{"compound": "Fm-3m Cu(110) on F-43m InAs(110)", "method": "r²SCAN+rVV10 with HSE06 band edges", "remark": "this method failed a lab check: a barrier's change between two metals on one substrate", "electron barrier [eV]": -0.48, "hole barrier [eV]": 0.77, "measured": "Cu on InAs: Schottky barrier for holes = 0.38 eV ((110) face, 80 K, p-type, atomically clean or etched surface)"}
{"compound": "HfSiO4(101)/Pt(001) interface", "method": "r²SCAN+rVV10 with HSE06 band edges", "electron barrier [eV]": 4.29}
{"compound": "P63mc MoN(11-20) on P63/mmc MoS2(0001)", "method": "r²SCAN+rVV10 with HSE06 band edges", "remark": "this method failed a lab check: a barrier's change between two metals on one substrate", "electron barrier [eV]": 0.45, "hole barrier [eV]": 1.00}
{"compound": "film of Ni3Si on Si(001), with segregated In", "method": "r²SCAN with HSE06 band edges", "remark": "this method failed its lab check", "electron barrier [eV]": 0.62, "hole barrier [eV]": 0.50}
{"compound": "layered boron nitride-structured BN(0001)/Pd(001) interface", "method": "r²SCAN+rVV10 with HSE06 band edges", "electron barrier [eV]": 3.24}
{"compound": "film of Nb2AlC on AlGaN2(000-1)", "method": "r²SCAN with HSE06 band edges", "remark": "this method failed its lab check", "electron barrier [eV]": 1.43, "hole barrier [eV]": 2.75}
{"compound": "TaV2 on AlN(0001)", "method": "r²SCAN with HSE06 band edges", "remark": "this method failed its lab check", "electron barrier [eV]": 2.82, "hole barrier [eV]": 2.78}
{"compound": "film of MnB on GaN(000-1)", "method": "r²SCAN with HSE06 band edges", "remark": "this method failed its lab check", "electron barrier [eV]": 0.68, "hole barrier [eV]": 2.47}
{"compound": "Al(111)/La2SiO5(100)", "method": "r²SCAN+rVV10 with HSE06 band edges", "remark": "this method failed a lab check: a barrier's change between two metals on one substrate", "electron barrier [eV]": 2.01, "hole barrier [eV]": 4.23}
{"compound": "Ac(100)/BeO(10-10)", "method": "r²SCAN+rVV10 with HSE06 band edges", "remark": "this method failed a lab check: a barrier's change between two metals on one substrate", "electron barrier [eV]": 3.86, "hole barrier [eV]": 5.74}
{"compound": "ErSb(100)/ferroelectric orthorhombic HfO2(100)", "method": "r²SCAN+rVV10 with HSE06 band edges", "remark": "this method failed a lab check: a barrier's change between two metals on one substrate; 4f levels left out", "electron barrier [eV]": 1.52, "hole barrier [eV]": 4.52}
{"compound": "CoGa(110)/Y2S3(10-1)", "method": "r²SCAN+rVV10 with HSE06 band edges", "remark": "this method failed a lab check: a barrier's change between two metals on one substrate", "electron barrier [eV]": 1.03, "hole barrier [eV]": 1.32}